Calculated properties

Cu2SnSeS2 (Cc) | HSE | calculated band gap 0.6 eV
(100)-oriented AgHgF4 surface (I4/mcm) | r²SCAN | surface energy σ 0.4 J/m^2
Y3PtAg2 (P4/mmm), (001) surface | r²SCAN | surface energy σ 1.1 J/m^2
(114)-oriented ScSi2 surface (I41/amd) | r²SCAN | surface energy σ 1.2 J/m^2